Calculated properties

| crystal | space group | system | theory | remark | result |
|---|---|---|---|---|---|
| tungsten phosphide WP | P6̄m2 | O on the P site, 1 in 18 | DFT (PBEsol) | - | lattice constant a 3.187 Å; lattice constant c 3.219 Å; mean distance from the doped site to its 6 nearest neighbours 2.453 Å; change in volume per atom -0.664 % |
| (111)-oriented diamond-cubic Ge surface | - | 13.3 Å film, hydrogen-capped | DFT (PBEsol) | - | ionization energy 4.40 eV |
| (100)-oriented D023 Al₃Zr surface | I4/mmm | 8.0 Å film | r2SCAN meta-GGA | doubtful: it includes the strain energy of another functional's geometry | surface energy 1.82 J/m2 |
| B₂CTe | R3m | two-dimensional crystal, 4 layers | r2SCAN+rVV10+SOC | doubtful | work function 4.16 eV |
| ordered Sn₀.₁₂₅Ge₀.₂₅Si₀.₆₂₅ | P3m1 | - | r2SCAN meta-GGA | - | lattice constant a 3.966 Å; lattice constant c 13.12 Å |
| lead tin iodide PbSnI₆ | R3 | two-dimensional crystal, 2 layers | r2SCAN+rVV10 | - | ionization energy 6.34 eV |
| (110)-oriented ZrTi₂CN₂ surface | I4/mmm | 6.6 Å film | r2SCAN meta-GGA | - | mean distance to the nearest neighbour 2.097 Å; distance between the film's outermost nuclei 4.659 Å; shortest distance between two atoms 2.001 Å |
| ordered Sn₀.₇₅Ge₀.₂₅SSe | P3m1 | - | PBE+D3(BJ) | doubtful | hole mass (harmonic mean over directions) 0.840 m_e |
| magnesium zinc mercury oxide Mg₃ZnHg₂O₆ | C2 | - | DFT (PBEsol) | - | bulk modulus 113 GPa |
| In2Ga3AlSbAs5 | Cm | - | r2SCAN+D4 | doubtful: it includes the strain energy of another functional's geometry | formation energy -0.35 eV/atom |
| hafnium silicide HfSi₂ | Fddd | (100) facet, 6.3 Å film | rVV10 | doubtful: it includes the strain energy of another functional's geometry | surface energy 2.11 J/m2 |
| platinum nickel silicide PtNiSi₂ | - | slab model of the (010) surface, about 12 Å thick (on the ordered crystal's own axes) | DFT (PBE) | - | work function 4.70 eV |